Calculated properties

r2SCAN predicts that ZrNbMo in Imma has a calculated VBM–CBM gap of 0.00 eV.

r2SCAN predicts that Ti2Pd2Cu2InGa in P-4m2 has a reflection dip wavelength λ$_{dip}$ of 520 nm and a reflectivity at the bottom of the spectral dip of 38 %.

r2SCAN predicts that CaPt$_5$Ge$_2$ in Immm has a resistivity–mean free path product along the worst axis of 28.9 ×10⁻¹⁶ Ω m².

r2SCAN+rVV10 gives InTi$_4$Se$_8$ in R$\bar{3}$m a PDOS(E$_F$) of indium 5s orbitals per eV per atom of In of 0.072, a PDOS(E$_F$) of indium 5p orbitals per eV per atom of In of 0.034, a PDOS(E$_F$) of titanium 3d orbitals per eV per atom of Ti of 0.97 and a PDOS(E$_F$) of selenium 4p orbitals per eV per atom of Se of 0.075.

r2SCAN gives CoNi$_4$Rh$_2$Ir in P2/m a Co magnetic moment of 1.99 μ_B and an Ir magnetic moment of 0.63 μ_B.

r2SCAN+rVV10 predicts that SbAsSe$_3$ in P2$_1$/m has a magnitude of the As quadrupole coupling constant of 64.0 MHz and a highest NQR transition frequency for As of 32.6 MHz.

r2SCAN gives Zr$_2$PdAl$_6$ in P$\bar{3}$m1 (remark: metallic, and in good metals electrons carry most of the heat) a B/G ratio of 2.06, a longitudinal sound velocity of 6.33 km s⁻¹, a transverse elastic wave velocity v$_t$ of 3.44 km s⁻¹, a Debye sound velocity v$_D$ of 3.83 km s⁻¹, a Debye temperature of 443 K and a minimum lattice thermal conductivity of 1.1 W/m-K.

r2SCAN predicts that Ti8GaSi2 in C2/m has a PDOS(E$_F$) of titanium 3d orbitals per eV per atom of Ti of 0.73, a PDOS(E$_F$) of gallium 4s orbitals per eV per atom of Ga of 0.007, a PDOS(E$_F$) of gallium 4p orbitals per eV per atom of Ga of 0.12 and a PDOS(E$_F$) of silicon 3p orbitals per eV per atom of Si of 0.094.

r2SCAN+rVV10 predicts that NaZn2(SO3)2(OH)·H2O in P-1 has an average net Bader charge per Na atom of 0.90 e, an average net Bader charge per Zn atom of 1.43 e, an average net Bader charge per H atom of 0.63 e, an average net Bader charge per S atom of 2.60 e and an average net Bader charge per O atom of -1.35 e.

r2SCAN predicts that Na$_3$Ta$_2$NbN$_6$ in C2/m has a Ta-site V$_{zz}$ of 6.17 ×10²¹ V/m², an electric field gradient asymmetry η at the tantalum nucleus of 0.00, a magnitude of the Ta quadrupole coupling constant of 473 MHz, a highest NQR transition frequency for Ta of 101 MHz, a Nb-site V$_{zz}$ of 2.40 ×10²¹ V/m² and an electric field gradient asymmetry η at the niobium nucleus of 0.01.

r2SCAN+U predicts that K2Fe3(P2O7)2·2H2O in P21/c has a magnetization M of 0.00 μB/atom.

r2SCAN gives Ag$_5$Au$_2$Ga$_2$ in C2/m a bulk modulus of 99 GPa.